First-principles data

HSE06 hybrid DFT gives trigonal BaMnTeO6 (P312) a mean free path above which phonons carry half of the heat at room temperature (Boltzmann transport, HSE06) of 24.5 nm and a fractional four-phonon scattering rate Γ4/Γ_tot of heat-carrying phonons at room temperature from the HSE06 Boltzmann transport equation (BTE) of 5.7 %.
r2SCAN+rVV10 predicts that hexagonal lanthanum monotelluride (P6_3/mmc) has a ΔEf of -1.76 eV/atom. In the lab, LaTe (Fm-3m) shows a formation enthalpy of -279.2 kJ/mol (298 K, Knudsen effusion mass spectrometry).
r2SCAN meta-GGA gives tetragonal Ta3Mn2 (I4/mmm) a ρ_calc of 14.51 g cm⁻³, a formation energy with respect to competing phases of 11 meV/atom, a cohesive energy of 6.16 eV/atom and a N(EF) of 0.28 per eV per atom.
r2SCAN meta-GGA predicts that orthorhombic Na2ZnGe (Cmcm) has a net spin moment of 0.00 μ_B/atom.